Computed values

Compound & Space group & Case & Theory & Remark & Result \\
\hline
KMg₄SbBi₂ & #123 & - & PET-OMAD-S (machine-learned potential) & without LO-TO splitting & highest zone-center phonon 258 cm⁻¹ \\
CsKRb₂Li₄Te₄ & #107 & +0.75% isotropic strain within the (001) plane & mBJ & - & calculated smallest direct gap 3.728 eV \\
VTiSiC3 & P3m1 & at 6 GPa & HISS & without LO-TO splitting & highest zone-center phonon 863 cm⁻¹ \\
MgIr₃ & #44 & -2.25% isotropic strain within the (001) plane & PET-OMat-S (machine-learned potential) & without LO-TO splitting & highest zone-center phonon 360 cm⁻¹ \\